crystal & space group & functional & result \\
\hline
GaAlSe3 & Cc & HSE06 & calculated band gap Eg 2.51 eV \\
half-Heusler ScPtSb & - & r2SCAN+rVV10 & calculated density 9.47 g cm⁻³; energy relative to competing phases -251 meV atom⁻¹; E_coh 5.64 eV per atom \\